DFT results

1. KCu2(SO4)2(OH)2 (C2/m), (001) surface, ending in half a plane of KO2 over S, from the bulk band edges: HSE06 electron affinity (EA) 5.9 eV
2. ordered Mg₀.₅Hg₀.₅SnP₂ (I4̄, No. 82), Mg vacancy (V_Mg): r2SCAN+rVV10 with HSE06 band edges (remark: further charges may be stable) PL FWHM (300 K, hole capture, initial charge 0) 0.22 eV
3. carlfriesite (CaTe₃O₈), O vacancy (V_O), Wyckoff position 8f (0.1, 0.24, 0.12): r2SCAN with HSE06 band edges (remark: further charges may be stable; From another starting structure this defect rearranged the whole cell, so a lower form exists, its energies are upper limits, and its levels may be wrong) zero-phonon line for electron capture in charge state +2 2.28 eV, E_rel (e⁻ capture at q = +2) 1.31 eV, avg. phonon energy (e⁻ capture at q = +2) 50 meV, Huang–Rhys factor (lower bound) for electron capture in the +2 charge state 26.3, classical CC-diagram barrier to nonradiative electron trapping by a defect of charge +2 0.18 eV, photoluminescence peak energy for radiative recombination of a conduction-band electron with the defect in charge state +2 0.98 eV
4. hexagonal GaN, F-for-N substitution neighboring a Ga vacancy (F_N–V_Ga): HSE06 (remark: another spin is within 0.1 eV) defect magnetic moment μ in the q = +2 state 1 μB, defect magnetic moment μ in the q = +1 state 2 μB
5. (100) SrCl₂·2H₂O surface (C2/c, No. 15), H-terminated, with Cl beneath: r2SCAN+rVV10 surface energy σ 0.3 J/m2
6. Sr2PtHfO6 (P21/c), (001) surface, ending in 2 O over PtHf, from the bulk band edges: r2SCAN ionization energy 5.4 eV
7. Ruddlesden-Popper Ba₂ZrS₄, K-for-Ba substitution (K_Ba): HSE06 (remark: The perfect crystal gains by a distortion that a defect or a carrier set off in another calculation, so it is probably unstable at 0 K, and these numbers are for the undistorted form) (-1/+1) thermodynamic transition level above the valence band edge 0.70 eV, (-1/+1) thermodynamic transition level below the conduction band edge 0.66 eV
8. (110) HgBeTe₂ surface (I4̄2d, No. 122), Te-terminated, with HgBe beneath, from the bulk band edges: HSE06 ionization energy 5.5 eV
9. SrCuSb (P6₃/mmc, No. 194), Cu self-interstitial (Cuᵢ), in the growth limit that most favours this defect: r2SCAN+rVV10 with HSE06 band edges energy of formation for net charge +1 with the electron chemical potential at the VBM 1.96 eV, energy of formation for net charge 0 with the electron chemical potential at the VBM 2.15 eV, energy of formation for net charge -1 with the electron chemical potential at the VBM 2.65 eV
10. defect chalcopyrite CdAl₂Te₄, Te vacancy (V_Te): DD-RSH-CAM (0/+2) thermodynamic transition level above the valence band edge 0.97 eV, (0/+2) thermodynamic transition level below the conduction band edge 1.92 eV, (-1/0) thermodynamic transition level above the valence band edge 1.82 eV, (-1/0) thermodynamic transition level below the conduction band edge 1.07 eV, (-2/-1) thermodynamic transition level above the valence band edge 2.01 eV, (-2/-1) thermodynamic transition level below the conduction band edge 0.88 eV
11. Zr3TiO8 (I-42m), F on O's site, site 8i at 0.21 0.21 0.16: r2SCAN with HSE06 band edges (remark: further charges may be stable) PL FWHM (300 K, hole capture, initial charge 0) 0.63 eV
12. BaTa₂O₆ (P3̄1m, No. 162), Mo-for-Ta substitution (Mo_Ta): HSE06 (0/+1) thermodynamic transition level above the valence band edge 2.90 eV, (0/+1) thermodynamic transition level below the conduction band edge 3.03 eV, (-1/0) thermodynamic transition level above the valence band edge 4.38 eV, (-1/0) thermodynamic transition level below the conduction band edge 1.56 eV, (-2/-1) thermodynamic transition level above the valence band edge 4.71 eV, (-2/-1) thermodynamic transition level below the conduction band edge 1.22 eV
13. (110) AgCuCrF₆ surface (C2/c, No. 15), terminated by Cu (out of CuCrF), with 2 F (out of 3 F), F (out of 3 F), CrF (out of CuCrF) and F beneath: r2SCAN+U surface energy σ 0.5 J/m2
14. C₆H₇ClCoN₂O₃ (P2₁/c, No. 14): r2SCAN+rVV10 exfoliation energy per unit area 28.2 meV/Å^2, E_exf per atom 48 meV per atom, exfoliation energy without layer relaxation 35.7 meV/Å^2, single-layer ionisation potential 5.51 eV
15. 2H-WSe2 (P63/mmc), interstitial Si, in the growth that favours it most: r2SCAN+rVV10 with HSE06 band edges (remark: further charges may be stable) energy of formation for net charge +2 with the electron chemical potential at the VBM 2.91 eV, energy of formation for net charge +1 with the electron chemical potential at the VBM 3.72 eV, energy of formation for net charge 0 with the electron chemical potential at the VBM 4.38 eV, energy of formation for net charge -1 with the electron chemical potential at the VBM 5.15 eV, energy of formation for net charge -2 with the electron chemical potential at the VBM 6.01 eV
16. (010) Ca₄ZnGa₃ surface (Pmm2, No. 25), Ca₂Ga₂-terminated, with Ca₂ZnGa beneath and, on the other side, Ca₂ZnGa-terminated, with Ca₂Ga₂ beneath: r2SCAN averaged surface energy E_surf 0.97 J/m2, average tensile surface stress (τ11 + τ22)/2 0.5 N/m